DFT results

compound & symmetry & system & functional & result & expt. \\
\hline
Ti$_3$NbGe$_5$Si$_3$ & P2 & bismuth on the germanium site (next to 4 Ge, 1 Nb, 5 Si and 4 Ti), 1 in 15 & r2SCAN meta-GGA & lattice parameter along the a axis 4.980 Å; b 8.579 Å; lattice constant c 5.035 Å; average of the 14 shortest interatomic distances from the doping site 2.984 Å; change in average atomic volume 2.312 % & - \\
CsGaSe$_2$ & C2/c & bismuth on the selenium site, 1 in 16 & HSE06 hybrid DFT & lattice parameter along the a axis 7.969 Å; b 12.82 Å; lattice constant c 6.258 Å; average of the 2 shortest interatomic distances from the doping site 2.731 Å; change in average atomic volume 1.538 % & - \\
Mo2C & P-31m & - & r2SCAN meta-GGA & lattice parameter along the a axis 5.217 Å; lattice constant c 4.751 Å; calculated density 9.073 g cm⁻³; mean NN distance 2.103 Å; closest atom–atom distance 2.100 Å & Mo2C (hexagonal close-packed L'3, P63/mmc): density 9.18 g/cm³ (293 K, experimental) \\
RbK2Bi & Fm-3m & Ba substituting for Rb, 1 in 8 & DFT (PBEsol) & lattice parameter along the a axis 8.691 Å; average of the 8 shortest interatomic distances from the doping site 3.704 Å; change in average atomic volume 2.551 % & - \\
Ca2Ta2O7 & Fd-3m & Ag substituting for Ca, 1 in 8 & r2SCAN meta-GGA & lattice parameter along the a axis 10.43 Å; average of the 2 shortest interatomic distances from the doping site 2.108 Å; change in average atomic volume -0.104 % & - \\
stannite Cu$_2$CdSiTe$_4$ & - & germanium on the tellurium site, 1 in 16 & r2SCAN meta-GGA & lattice parameter along the a axis 6.109 Å; lattice constant c 11.84 Å; average of the 4 shortest interatomic distances from the doping site 2.447 Å; change in average atomic volume -1.348 % & - \\
GdNbO4 & C2/c & Au substituting for Nb, 1 in 4 & DFT (PBEsol) & lattice parameter along the a axis 6.942 Å; b 10.92 Å; lattice constant c 5.077 Å; average of the 4 shortest interatomic distances from the doping site 1.994 Å; change in average atomic volume 0.129 % & - \\
chalcopyrite copper thiogallate & - & palladium on the copper site, 1 in 8 & r2SCAN meta-GGA & lattice parameter along the a axis 5.338 Å; lattice constant c 10.54 Å; average of the 4 shortest interatomic distances from the doping site 2.392 Å; change in average atomic volume 1.003 % & - \\
6H-BaFeO$_3$ & P6$_3$/mmc & sodium on the barium site (site 2 of 2), 1 in 6 & r2SCAN meta-GGA & lattice parameter along the a axis 5.594 Å; lattice constant c 13.62 Å; average of the 12 shortest interatomic distances from the doping site 2.814 Å; change in average atomic volume -1.458 % & - \\
W3Se2Te4 & P3m1 & As substituting for Se (site 2 of 2), 1 in 8 & r2SCAN+rVV10 & lattice parameter along the a axis 3.459 Å; lattice constant c 21.32 Å; average of the 3 shortest interatomic distances from the doping site 2.550 Å; change in average atomic volume -0.331 % & - \\
Sr$_5$Ca$_2$ & C2/m & - & r2SCAN meta-GGA & lattice parameter along the a axis 13.32 Å; b 5.931 Å; lattice constant c 9.420 Å; calculated density 2.337 g cm⁻³; mean NN distance 4.166 Å; β (conventional cell) 98.22 degrees & - \\
Fe$_4$Pt$_3$Pd & P4/mmm & - & r2SCAN meta-GGA & lattice parameter along the a axis 5.463 Å; lattice constant c 3.715 Å & - \\
CdZn5S4Se2 & Pm & Br substituting for Se (site 1 of 2), 1 in 4 & r2SCAN meta-GGA & lattice parameter along the a axis 6.891 Å; b 3.948 Å; lattice constant c 9.768 Å; average of the 4 shortest interatomic distances from the doping site 2.702 Å; change in average atomic volume 2.997 % & - \\
AuSnBi & F-43m & - & r2SCAN meta-GGA & lattice parameter along the a axis 6.883 Å & - \\
InGa$_3$PAs$_3$ & R3m & - & HSE06 hybrid DFT & lattice parameter along the a axis 4.051 Å; lattice constant c 39.89 Å; calculated density 5.093 g cm⁻³; mean NN distance 2.466 Å; closest atom–atom distance 2.447 Å & - \\
Sr$_2$Ag$_3$ZnAl$_4$ & P-4m2 & - & DFT (PBEsol) & lattice parameter along the a axis 4.424 Å; lattice constant c 10.80 Å & - \\
Mg$_3$ZnSi$_2$O$_8$ & R-3m & - & r2SCAN meta-GGA & lattice parameter along the a axis 5.736 Å; lattice constant c 13.90 Å & - \\
K$_2$ZnSi$_2$O$_6$ & C222$_1$ & sulfur on the oxygen site (site 4 of 4), 1 in 24 & HSE06 hybrid DFT & lattice parameter along the a axis 6.443 Å; b 9.712 Å; lattice constant c 10.51 Å; ⟨d$_{NN}$⟩ at the dopant site 2.086 Å; change in average atomic volume 2.770 % & - \\
Nb$_3$Mo$_4$ & R-3 & tantalum on the niobium site, 16.7% Ta & r2SCAN meta-GGA & lattice parameter along the a axis 12.00 Å; lattice constant c 5.561 Å; average of the 8 shortest interatomic distances from the doping site 2.783 Å; change in average atomic volume -0.042 % & - \\
HfSn$_3$S$_2$Se$_6$ & P2/m & - & r2SCAN+D3(BJ) & lattice parameter along the a axis 6.557 Å; b 3.761 Å; lattice constant c 12.34 Å & - \\
Ti$_3$Si$_5$C$_8$ & R3m & germanium on the carbon site (site 5 of 8), 12.5% Ge & DFT (PBEsol) & lattice parameter along the a axis 3.165 Å; lattice constant c 68.70 Å; average of the 4 shortest interatomic distances from the doping site 2.640 Å; change in average atomic volume 10.38 % & - \\
Ca$_3$VN$_3$ & Cmcm & cobalt on the vanadium site, 1 in 4 & r2SCAN meta-GGA & lattice parameter along the a axis 8.497 Å; b 10.30 Å; lattice constant c 5.019 Å; average of the 3 shortest interatomic distances from the doping site 1.844 Å; change in average atomic volume -0.876 % & - \\
Ta$_8$NiB$_6$ & Amm2 & close pair & r2SCAN meta-GGA & lattice parameter along the a axis 9.783 Å; b 8.613 Å; lattice constant c 8.739 Å; minimum Ni–Ni separation 2.705 Å & - \\
Ga$_8$P$_7$As & P3m1 & aluminum on the gallium site (site 6 of 8), 1 in 24 & r2SCAN meta-GGA & lattice parameter along the a axis 3.862 Å; lattice constant c 25.48 Å; average of the 4 shortest interatomic distances from the doping site 2.387 Å; change in average atomic volume 0.214 % & - \\